Calculated properties

Formula  Symmetry  Case  Functional  Remark  Distance between the Ge-Te neighbours that the load stretches most (at 6% biaxial strain) [Å]  Distance between the Ge-Te neighbours that the load stretches most (at 8% biaxial strain) [Å]  Distance between the Ge-Te neighbours that the load stretches most (at 10% biaxial strain) [Å]  Distance between the Ge-Te neighbours that the load stretches most (at 12% biaxial strain) [Å]  Distance between the Ge-Te neighbours that the load stretches most (at 14% biaxial strain) [Å]  Distance between the Ge-Te neighbours that the load stretches most (at 16% biaxial strain) [Å]
GeTe (germanium telluride)  R3m, No. 160  polar rhombohedral structure, in biaxial tension in (10-10), equal strains in the plane, free along its normal  r2SCAN  past the first instability in r2SCAN  3.528  3.597  3.666  3.735  3.805  3.878